1. LiTaS3 (Pnma), +3% biaxial strain in the (010) plane, other dimensions held: HSE06 calculated smallest direct gap 1.772 eV
2. PbLa2Nb2O9 (I4/mmm), keeping the BaLa2Nb2O9 lattice: PBEsol calculated smallest direct gap 1.804 eV
3. Si3C4 (C2/m), +1.5% [100]/[010] shear strain: HSE06 calculated smallest direct gap 2.352 eV, hole mass (harmonic mean over directions) 0.441 m_e, energy relative to the unstrained cell 1.464 meV/atom, shear stress 3.299 GPa
4. PbRuO3 (P2_1/m), P = 4 GPa: r2SCANh calculated smallest direct gap 1.108 eV
5. BaMgO2 (P4/nmm): r2SCAN0 calculated smallest direct gap 5.390 eV
6. C5RuSe5 (C2/c), at 4 GPa: HSE06 calculated smallest direct gap 1.441 eV, hole mass (harmonic mean over directions) 0.873 m_e
7. monoclinic aluminum niobate, -0.75% uniaxial strain parallel to [010]: WC calculated smallest direct gap 3.856 eV
8. Ac2SiCl2 (P-3m1): LDA (VWN) calculated smallest direct gap 0.459 eV